DFT results

formula	space group	case	method	result
CrHgTeO₆	C2/c	-	r2SCAN+rVV10	density ρ 6.96 g/cm³; energy above the convex hull of competing phases 17 meV atom⁻¹; crystal binding energy relative to isolated atoms 4.01 eV atom⁻¹
Ti₂ZrO	P1	spin-unpolarized	r²SCAN	density ρ 5.59 g/cm³; crystal binding energy relative to isolated atoms 5.95 eV atom⁻¹; total DOS at the Fermi energy 0.374 per eV per atom
ordered Ba₀.₂₅Sr₀.₇₅SnO₃	Pm	-	r²SCAN	density ρ 6.57 g/cm³; energy above the convex hull of competing phases 10 meV atom⁻¹; crystal binding energy relative to isolated atoms 5.19 eV atom⁻¹
ScAg₃Cl₆	R-3	-	r2SCAN+rVV10	density ρ 4.22 g/cm³; crystal binding energy relative to isolated atoms 3.55 eV atom⁻¹